Computed values

## Zr3AuN (No. 221)
DFT (r2SCAN) results
CIELAB lightness L*: 78
CIELAB a* (+ red, − green): -1
b*: -3
colour coordinate C* (CIELAB): 4

## Sc<sub>5</sub>Pd<sub>6</sub>In (Immm, no. 71)
DFT (r2SCAN) results
CIELAB lightness L*: 69
CIELAB a* (+ red, − green): 7
b*: 14
colour coordinate C* (CIELAB): 15

## Mg<sub>4</sub>Au<sub>5</sub>Sn (P4/mmm, no. 123)
DFT (r2SCAN) results
CIELAB lightness L*: 94
CIELAB a* (+ red, − green): -1
b*: 2
colour coordinate C* (CIELAB): 2

## Pd<sub>5</sub>GeBi (P4/mmm, no. 123)
DFT (r2SCAN) results
CIELAB lightness L*: 81
CIELAB a* (+ red, − green): 2
b*: 2
colour coordinate C* (CIELAB): 3

## Sr2AlGe (P21/m)
DFT (r2SCAN) results
CIELAB lightness L*: 71
CIELAB a* (+ red, − green): 3
b*: -1
colour coordinate C* (CIELAB): 3

## TiZn<sub>6</sub>Al (Cmmm, no. 65)
DFT (r2SCAN) results
CIELAB lightness L*: 83
CIELAB a* (+ red, − green): 1
b*: 1
colour coordinate C* (CIELAB): 1

## Ho<sub>2</sub>Pd<sub>2</sub>In (P4/mbm, no. 127)
DFT (r2SCAN) results
CIELAB lightness L*: 75
CIELAB a* (+ red, − green): 3
b*: 1
colour coordinate C* (CIELAB): 3

## BaSrPtGe (R3m, no. 160)
r2SCAN+rVV10 results
CIELAB lightness L*: 73
CIELAB a* (+ red, − green): 6
b*: 18
colour coordinate C* (CIELAB): 19

## K<sub>3</sub>Ag<sub>2</sub>Cl<sub>6</sub> (I4/mmm, no. 139)
r2SCAN+rVV10 results
CIELAB lightness L*: 31
CIELAB a* (+ red, − green): -10
b*: 12
colour coordinate C* (CIELAB): 15

## Lu<sub>2</sub>NiSn<sub>6</sub> (Cmmm, no. 65)
DFT (r2SCAN) results
CIELAB lightness L*: 81
CIELAB a* (+ red, − green): 1
b*: 3
colour coordinate C* (CIELAB): 3

## V<sub>2</sub>Co<sub>2</sub>Rh (P4/mbm, no. 127)
DFT (r2SCAN) results
CIELAB lightness L*: 84
CIELAB a* (+ red, − green): -1
b*: -2
colour coordinate C* (CIELAB): 2

## Pd<sub>7</sub>Ag (Fm-3m, no. 225)
DFT (r2SCAN) results
CIELAB lightness L*: 86
CIELAB a* (+ red, − green): 0.00
b*: 2
colour coordinate C* (CIELAB): 2

## ZrNb<sub>2</sub>Co (P2<sub>1</sub>/m, no. 11)
DFT (r2SCAN) results
CIELAB lightness L*: 83
CIELAB a* (+ red, − green): 1
b*: 5
colour coordinate C* (CIELAB): 5

## Ta<sub>2</sub>VMo<sub>6</sub> (C2/m, no. 12)
DFT (r2SCAN) results
CIELAB lightness L*: 81
CIELAB a* (+ red, − green): 1
b*: 1
colour coordinate C* (CIELAB): 1

## MgPd4Ag3 (I4/mmm)
DFT (r2SCAN) results
CIELAB lightness L*: 80
CIELAB a* (+ red, − green): 1
b*: 4
colour coordinate C* (CIELAB): 4

## Ca2Pt3GaAl4 (P-4m2)
DFT (r2SCAN) results
CIELAB lightness L*: 87
CIELAB a* (+ red, − green): -4
b*: 5
colour coordinate C* (CIELAB): 6

## CaCu<sub>4</sub>Ag (F-43m, no. 216)
DFT (r2SCAN) results
CIELAB lightness L*: 81
CIELAB a* (+ red, − green): 3
b*: 0.00
colour coordinate C* (CIELAB): 3

## HfTi2Bi (P4/mmm)
DFT (r2SCAN) results
CIELAB lightness L*: 78
CIELAB a* (+ red, − green): 0.00
b*: 4
colour coordinate C* (CIELAB): 4

## Y<sub>2</sub>Al<sub>3</sub> (Immm, no. 71)
DFT (r2SCAN) results
CIELAB lightness L*: 78
CIELAB a* (+ red, − green): 0.00
b*: 5
colour coordinate C* (CIELAB): 5

## Ca<sub>2</sub>LaCu<sub>2</sub>Ge<sub>2</sub> (R-3m, no. 166)
r2SCAN+rVV10 results
CIELAB lightness L*: 71
CIELAB a* (+ red, − green): -3
b*: 2
colour coordinate C* (CIELAB): 4

## Ti<sub>2</sub>Mo<sub>2</sub>Ni (I4/mmm, no. 139)
DFT (r2SCAN) results
CIELAB lightness L*: 82
CIELAB a* (+ red, − green): 2
b*: 1
colour coordinate C* (CIELAB): 2

## ZrTa<sub>4</sub>Mn<sub>5</sub> (P4/mmm, no. 123)
DFT (r2SCAN) results
CIELAB lightness L*: 81
CIELAB a* (+ red, − green): 0.00
b*: -2
colour coordinate C* (CIELAB): 2

## CrV<sub>2</sub>O<sub>6</sub> (P4<sub>2</sub>/mnm, no. 136)
r2SCAN+U results
CIELAB lightness L*: 54
CIELAB a* (+ red, − green): 5
b*: 2
colour coordinate C* (CIELAB): 5

## Y<sub>6</sub>Ag<sub>5</sub>Al (Cmmm, no. 65)
DFT (r2SCAN) results
CIELAB lightness L*: 73
CIELAB a* (+ red, − green): 1
b*: 9
colour coordinate C* (CIELAB): 9